At the r²SCAN level, SrH₂SiO₄ in I4̄2d shows a misfit strain for the best simple symmetry-preserving match to Ge(001) of 11.4 %. At the r²SCAN level, NdMn2Si2 in I4/mmm shows an epitaxial strain on iron (001) at the optimal symmetry-conserving lattice match of 1.7 %, a minimum matching area on Fe(001) within 2% lattice mismatch of 16 Å², a misfit strain for the best simple symmetry-preserving match to Fe(001) of 1.7 % and an epitaxial strain on Fe(001) (best simple match) of 1.7 %. At the PBE level, Mn₂Co₁₃Be₃Si₂ in I4/mmm shows a mass density of 7.58 g/cm3, a decomposition energy (negative if stable) of 58 meV atom⁻¹, a cohesive energy per atom of 4.88 eV/atom and a D(EF) of 0.66 per eV per atom. According to r²SCAN, LaCo8Br in P-3 (remark: the magnetic order is undecided) has a maximum on-site magnetic moment of 1.92 μB, a saturation magnetization of 0.96 T, an unsigned degree of spin polarisation at EF of 47 % and an energetic preference for ferromagnetism over the lowest-lying alternative ordering of 0.0 meV per magnetic atom. At the r²SCAN level, Cr₂Al in I4/mmm shows an atomic volume of 13 A^3/atom. According to r²SCAN, Mg₂NiCo₂Se₅ in I4̄m2 has a mass density of 4.50 g/cm3, a cohesive energy per atom of 3.73 eV/atom and a D(EF) of 0.109 per eV per atom. According to r2SCAN+U+rVV10, CsMnCl4 in P4/mmm has an atomic volume of 30 A^3/atom. At the r²SCAN level, MgZn2-type Mo₂Ni₃Si shows an atomic volume of 12 A^3/atom.